First-principles data

Calculations on MnCrTa$_{2}$ in No. 225 with r²SCAN yield a second-order elastic constant C$_{44}$ of 74.97 GPa, a Poisson's ratio ν$_{H}$ in the Hill approximation of 0.319, a speed of sound (longitudinal, polycrystalline) of 5.266 km s⁻¹, a S-wave velocity of the polycrystalline material of 2.713 km s⁻¹ and a Θ$_{D}$ (elastic) of 372.0 K.

Calculations on Ca4Hf3O10 in I4/mmm with r²SCAN yield a density ρ of 6.102 g/cc, an average nearest-neighbor distance of 2.146 angstrom, a length of lattice vector a of 4.063 angstrom, a unit-cell parameter c of 28.21 angstrom and a first-shell ⟨d⟩ at the Ca site of 2.818 angstrom.